First-principles data

Calculations on a substitutional Bi atom paired with a substitutional C atom (Bi_{Si}–C_{Si}) in diamond cubic silicon [Fd3̄m, #227] (charge +1, C3v symmetry, local vibrational mode: the only one, 2-fold degenerate) with r2SCAN yield an isotope shift of the harmonic wavenumber (¹³C in place of ¹²C at the defect's C) of -19.8 cm-1.

Calculations on Hf-site Mg paired with Hf-site Si (Mg_{Hf}–Si_{Hf}) in monoclinic hafnium oxide [P2₁/c, #14] (charge -2, C1 symmetry, local vibrational mode: the 2nd highest of 2, mainly a stretch of O-Si) with r2SCAN (remark: its lab check passed, but had no case like this; may lie within the host's longitudinal optical band) yield an isotope shift of the harmonic wavenumber (³⁰Si in place of ²⁸Si at the defect's Si) of -4.4 cm-1 and an isotope shift of the harmonic wavenumber (¹⁸O in place of ¹⁶O at an O 1.65 Å from the defect's Si) of -25.4 cm-1.

With r2SCAN, we obtain for the C self-interstitial paired with the O interstitial (Cᵢ–Oᵢ) in 4H-silicon carbide (4H polytype, charge +1, Cs symmetry, local vibrational mode: the 4th highest of 4, in a phonon gap) (remark: its lab check passed, but had no case like this) an isotope shift of the harmonic wavenumber (¹⁸O in place of ¹⁶O at the defect's O) of -9.7 cm-1 and an isotope shift of the harmonic wavenumber (³⁰Si in place of ²⁸Si at a Si 1.72 Å from the defect's C) of -4.5 cm-1.